{"formula": "Mg2Sc2O5", "sg": "Cmcm", "xc": "r2SCAN+rVV10", "ρ [g cm⁻³]": 3.91, "energy above the convex hull of competing phases [meV per atom]": 67, "cohesive energy [eV/atom]": 6.37}
{"formula": "Hf3MoAs6", "sg": "Pmc21", "xc": "r2SCAN+rVV10", "ρ [g cm⁻³]": 9.92, "energy above the convex hull of competing phases [meV per atom]": 83, "cohesive energy [eV/atom]": 5.19, "density of states at the Fermi level [per eV per atom]": 0.29}
{"formula": "VRhGa2", "sg": "Imma", "xc": "DFT-r2SCAN", "ρ [g cm⁻³]": 8.69, "energy above the convex hull of competing phases [meV per atom]": 10, "cohesive energy [eV/atom]": 4.46, "density of states at the Fermi level [per eV per atom]": 0.27}
{"formula": "Mn4N3", "sg": "P4/mmm", "xc": "DFT-r2SCAN", "ρ [g cm⁻³]": 6.12, "energy above the convex hull of competing phases [meV per atom]": 17, "cohesive energy [eV/atom]": 4.47, "density of states at the Fermi level [per eV per atom]": 0.32}
{"formula": "P3O7", "sg": "Pnma", "xc": "r2SCAN+rVV10", "ρ [g cm⁻³]": 2.94, "energy above the convex hull of competing phases [meV per atom]": 8}
{"formula": "YNiTiS5", "sg": "R3", "xc": "r2SCAN+rVV10", "ρ [g cm⁻³]": 3.61, "energy above the convex hull of competing phases [meV per atom]": 86, "cohesive energy [eV/atom]": 5.09, "density of states at the Fermi level [per eV per atom]": 0.11}
{"formula": "TlAlTe2", "sg": "I-42d", "xc": "DFT-r2SCAN", "ρ [g cm⁻³]": 5.77, "energy above the convex hull of competing phases [meV per atom]": 67, "cohesive energy [eV/atom]": 3.05}
{"formula": "ScW2Ge", "sg": "P-1", "xc": "DFT-r2SCAN", "ρ [g cm⁻³]": 11.51, "energy above the convex hull of competing phases [meV per atom]": 52, "cohesive energy [eV/atom]": 6.36, "density of states at the Fermi level [per eV per atom]": 0.44}
{"formula": "corundum-type Co2O3", "xc": "DFT-r2SCAN", "ρ [g cm⁻³]": 6.54, "energy above the convex hull of competing phases [meV per atom]": -35, "cohesive energy [eV/atom]": 4.92, "measured": "Co2O3 (phase not stated): density 5.18 g/cm³ (288 to 298 K)"}
{"formula": "InMoO3", "sg": "R-3", "xc": "r2SCAN+U", "ρ [g cm⁻³]": 6.88}
{"formula": "Pb4S3F2", "sg": "R-3m", "xc": "r2SCAN+rVV10", "ρ [g cm⁻³]": 7.47, "energy above the convex hull of competing phases [meV per atom]": 128, "cohesive energy [eV/atom]": 3.78, "density of states at the Fermi level [per eV per atom]": 0.01}
{"formula": "InN", "xc": "DFT-r2SCAN", "ρ [g cm⁻³]": 6.86, "cohesive energy [eV/atom]": 3.69, "measured": "density 6.81 g/cm³ (298 K), cohesive energy 3.86 eV per atom (heats of formation)"}